First-principles data

H₃O⁺-mediated Si–N bond hydrolysis in SiF₃–N(CH₃)SiH₃ (SiCN cluster model) in aqueous solution (plus 3 explicit H2O, etchant conc. 1 M, proceeding associatively) was studied in ωB97M-V/C-PCM//B3LYP-D4 (remark: this method missed its lab check; no saddle was found, so a constrained structure stands in for it), where its Gibbs free energy change at 25 °C from the separated reactants to transition state 1 (Si-O bond-forming step) equals 71.0 kJ/mol and its fourth transition-state free energy with respect to infinitely separated reactants (silicon–nitrogen bond cleavage, 25 °C) equals 43.9 kJ/mol. Within LAK on r²SCAN geometries, an In atom (bonded to 5 O; 2.62 Å from the defect) at two interstitial H from a split H2 (charge 0; as one H on metal and a hydroxyl; the metals nearest to either H are Zn at 1.8 Å, In at 2.0 Å, Zn at 2.5 Å, In at 2.6 Å and In at 2.6 Å) in amorphous In-Zn-O with In:Zn = 2:1 (remark: such values missed their lab check, which had only other elements; a learned potential made the glass) is found to have a C_Q(¹¹⁵In) of 179 MHz. A Ga atom (bonded to 4 O; 3.58 Å from the defect) at an O vacancy (charge 0; the missing O was bonded to 2 Ga and 1 Zn; nearest metals Ga at 1.5 Å, Ga at 1.7 Å, Ga at 3.5 Å, Ga at 3.6 Å and Zn at 3.6 Å) in amorphous Ga-Zn-O with Ga:Zn = 1:1 was studied in HSE06 on r²SCAN geometries (remark: such values missed their lab check; a learned potential made the glass; includes a lasting rearrangement of the glass), where its NQCC C_Q for Ga-71 equals 9.9 MHz. A surface O atom (bonded to H and Si, and to Co of the adsorbate; donating an H bond to O; 0.1 Å below the adsorbate-free surface's top heavy atom) beside the adsorbed product of the step O-Co(C5H5)* + H2S → O-Co(SH)* + CpH (earlier: CoCp2 binds at O-H and loses Cp as CpH) on α-cristobalite SiO2(101) with 4.9 single silanols per nm² (coverage 0.61 per nm²) was studied in r²SCAN ΔSCF on r²SCAN+rVV10 geometries (remark: its lab check passed, but had no case like this; the product may have lower forms), where its binding energy E_b of the oxygen 1s level with respect to the vacuum level of the surface without adsorbates (calibrated to one measured line) equals 539.37 eV, its oxygen 1s core-electron binding energy shift (ΔCEBE) from the same level in the substrate equals 1.40 eV, its initial-state term of ΔE_B(O 1s) relative to the substrate line equals 1.25 eV and its core-hole screening contribution to the O 1s BE shift relative to the substrate signal equals 0.15 eV.